Calculated properties

r2SCAN+rVV10 run on a single Pb adatom on Os(0001) finished: distance to the nearest Os atom (at the easiest hop's saddle) = 2.80 Å, height above the clean surface's outermost atom (at the easiest hop's saddle) = 2.43 Å, Bader charge (at the easiest hop's saddle) = 0.49 e, magnitude of its Hirshfeld spin moment (at the easiest hop's saddle) = 0.00 μB